We ran DFT-r2SCAN on C15 Pt2La (Fd-3m) and found that its density of states N(E) averaged over approximately EF ± 0.2 eV is 0.359 states/eV per atom.